With PBEsol, we obtain for Ca1 Mg1 S2 (001) (Cmcm) (slab thickness = 16.4 Å) an electron affinity χ of 2.1 eV.
With r2SCAN, we obtain for hcp Al (10-11) (P63/mmc) (slab thickness = 6.5 Å) an average nearest-neighbor distance ⟨d_NN⟩ of 2.799 Å, a height difference between the highest and lowest nuclei in the film of 4.617 Å and a shortest interatomic distance of 2.790 Å.
Calculations on Cu4 Pd1 Sc1 (F-43m) with optPBE-vdW yield an E_form of -0.3 eV atom⁻¹.
With TM, we obtain for the (0001) surface of NiSn3 (P63/m) (7.9 Å film) a work function Φ of 4.1 eV.
Calculations on neutral V_F (site 2 of 4) in F3 Ga1 (Cmcm) (Ga-rich environment, 24 atoms per supercell) with r2SCAN yield a ΔE_f of 2.1 eV.
Calculations on S8 Se2 Sn5 (C2/m) with r2SCAN+D3(BJ) (remark: doubtful: the k-points may have missed a band edge, or a crossing of bands) yield an electron effective mass of 0.42 m0.
With PET-OMAD-S (machine-learned potential), we obtain for Ta3Ir2PdGaAl2 (Amm2) a cell volume per atom of 15 Å3/atom.
With r2SCAN+rVV10, we obtain for Mn1 Ni1 Rh5 Ta1 (Pmmm) (remark: doubtful: it includes the strain energy of another functional's geometry) an enthalpy of mixing ΔH_mix from the P4/mmm end members TaMnRh6 and TaMnNi6 of 3.631 meV atom⁻¹.